monoclinic GeTa₁₆Mo₈Se₄₇ (Cm)
functional: r²SCAN
V/N: 23 A^3/atom

Ir6CuBeGa4 (P4mm), (112) surface
functional: r²SCAN
surface energy γ: 2.0 J m⁻²

monoclinic CrV₃O₉ (C2/c)
functional: r²SCAN
bulk modulus B: 45 GPa

cubic Cs₄Na₂Gd₂H₃F₉ (Pm-3m)
functional: r²SCAN
ρ: 4.65 g cm⁻³
signed distance to the hull of all other phases (positive above): 30 meV atom⁻¹
energy of cohesion: 4.14 eV atom⁻¹

monoclinic HgTiO₃ (P2₁/c)
functional: r²SCAN
rigidity modulus: 25 GPa
Young modulus: 63 GPa

orthorhombic Hf₂Zr₄AgHg (Pmmm), (111) slab
functional: r2SCAN+rVV10
surface energy γ: 2.0 J m⁻²

Sc2In(AsO4)3 (Imma)
functional: r²SCAN
ρ: 4.89 g cm⁻³
signed distance to the hull of all other phases (positive above): 12 meV atom⁻¹
energy of cohesion: 5.12 eV atom⁻¹

tetragonal VRe₂ (I4/mmm)
functional: r²SCAN
rigidity modulus: 163 GPa
Young modulus: 420 GPa